r2SCAN gives the (101̄0) surface of Hf₄InN₃ (space group P6₃/mmc) a work function of 3.26 eV.

r2SCAN predicts that the (01-12) surface of LuSc2WRu4 (space group R-3m) has a work function of 3.39 eV.

r2SCAN gives the (110) surface of MoWBe₂N₄ (space group Pmn2₁) a work function of 4.03 eV.

r2SCAN gives the (001) surface of Al₃Mo₄B₄ (space group Immm) a work function of 4.25 eV.

r2SCAN gives the (101̄0) surface of Zn₇Cu₂Mg₁₂ (space group P3̄) a work function of 3.61 eV.

PBEsol predicts that the (001) surface of La5ON4 (space group I4/m) has a work function of 1.52 eV.

r2SCAN gives the (101) surface of CoNiN (space group P4/mmm) a work function of 5.28 eV.

r2SCAN gives the (01-12) surface of CaCu3 (space group R-3m) a work function of 3.27 eV.